formula	symmetry	system	method	remark	result
GdSeO₃Cl(010)	No. 62	3.5 Å thick layer	HSE06	-	theoretical electronic band gap 5.99 eV
Ti₅In₂Sb(100)	No. 139	8.3 Å thick layer	PBEsol	-	theoretical electronic band gap 0.00 eV
Hf₃TiSe₆Te₂	No. 10	neutral missing Se atom (next to 2 Hf and 1 Ti), 24 atoms/cell	rVV10	-	mean density of states in a window of roughly ±0.4 eV centred on E_F 0.561 states/eV per atom
Ca₃Au₂AgIn₃(101̄0)	No. 189	20.5 Å thick layer	WC	doubtful: it includes the strain energy of another functional's geometry	surface energy 1.09 J/m²